Computed values

[r²SCAN with HSE06 band edges] Dy2OS2 [P21/c], O on S's site, site 4e at 0.18 0.63 0.58: number of unpaired electrons in the +1 charge state = 1, number of unpaired electrons in the 0 charge state = 0.00
[r²SCAN+rVV10] AlPSe [C2/m, monoclinic]: bulk interlayer spacing = 5.72 Å, distance of closest approach between atoms of different layers = 3.81 Å
[r²SCAN] A-site-ordered perovskite YCu3Mn4O12 [Im-3], (211) surface, ending in O over CuMn (out of YCuMn2) and O: E_vac − EF = 5.70 eV
[r²SCAN] Cu2GeSe3 (110) [Cc, monoclinic], top layer a half layer of Cu, then Se and Cu: average surface energy = 0.38 J m-2, mean surface stress (fxx + fyy)/2 (tension positive) = 0.0 N/m
[r²SCAN+rVV10 with HSE06 band edges] ZrS3 [Cmcm, orthorhombic], As_{S} center, site 8g at 0.2 0.91 0.25: number of unpaired electrons in the +3 charge state = 0.00, number of unpaired electrons in the +2 charge state = 1, number of unpaired electrons in the 0 charge state = 1, number of unpaired electrons in the -1 charge state = 0.00
[HSE06] Li2O2 [P-62m], C on O's site, site 4h at 1/3 2/3 0.19 (remark: further charges may be stable): (0/-2) level relative to the valence band maximum = 2.43 eV, (0/-2) level's depth below the conduction band minimum = 1.80 eV
[r²SCAN with HSE06 band edges] YLiKF5 [P2_1/c, monoclinic], Y_{i} center (remark: further charges may be stable): number of unpaired electrons in the +3 charge state = 0.00, number of unpaired electrons in the +2 charge state = 1, number of unpaired electrons in the +1 charge state = 0.00, number of unpaired electrons in the 0 charge state = 1, number of unpaired electrons in the -3 charge state = 0.00
[HSE06] TmOI [P4/nmm, tetragonal], O_{i} center (remark: further charges may be stable; 4f levels left out): (0/-2) level relative to the valence band maximum = 2.58 eV, (0/-2) level's depth below the conduction band minimum = 1.69 eV
[r²SCAN on a learned potential's paths] WIn6O12 [R-3, rhombohedral], oxygen vacancy diffusion, ion charge: -2, path: the easiest that leads in all three directions: Em (3D) = 0.98 eV
[r²SCAN+rVV10 with HSE06 band edges] AlIn3Sb4 [I-42m, tetragonal], Si_{Al} center: (+1/0) level relative to the valence band maximum = 0.83 eV, (+1/0) level's depth below the conduction band minimum = 0.00 eV
[r²SCAN+rVV10 with HSE06 band edges] SnAl4Se7 [Pc, monoclinic], Se_{Sn} center: number of unpaired electrons in the +2 charge state = 0.00, number of unpaired electrons in the +1 charge state = 1, number of unpaired electrons in the 0 charge state = 0.00, number of unpaired electrons in the -1 charge state = 1, number of unpaired electrons in the -2 charge state = 0.00, number of unpaired electrons in the -4 charge state = 0.00
[r²SCAN with HSE06 band edges] baddeleyite-type NbON [P2_1/c, monoclinic], O_{N} center: (+1/0) level's depth below the conduction band minimum = 0.02 eV
[r²SCAN+rVV10] MnBaSi [Cmcm, orthorhombic]: ΔHf = -0.40 eV atom⁻¹
[HSE06] alpha-V2Mg2O7, Mg_{i} center (remark: further charges may be stable): (+2/+1) level relative to the valence band maximum = 2.33 eV, (+2/+1) level's depth below the conduction band minimum = 2.46 eV, (+1/0) level relative to the valence band maximum = 3.16 eV, (+1/0) level's depth below the conduction band minimum = 1.63 eV
[r²SCAN] ScHf3Si4 [Pm], (012) surface, ending in 2 Si over ScHf: E_vac − EF = 4.19 eV
[r²SCAN] Mo6DyS8 (11-20) [R-3, rhombohedral], top layer a half layer of S, then a half layer of S and Mo: direction-averaged surface stress (tensile positive) = 1.2 N/m